{"compound": "freestanding HfO₂ membrane with (011) faces and 8 cation layers, derived from the polar oIII polymorph (Pca2_1)", "system": "polar axis along c, under -3% biaxial strain, clean surfaces", "method": "one-shot HSE06 on r2SCAN+rVV10 orbitals and geometries", "remark": "not checked against measurements; it may have no barrier to the lower form; only metastable; the k-mesh can miss a band edge", "electron affinity from the bulk CBM at the positive polar surface [eV]": 1.16, "depth of the bulk conduction band minimum below the vacuum level of the negative polar face [eV]": 2.68}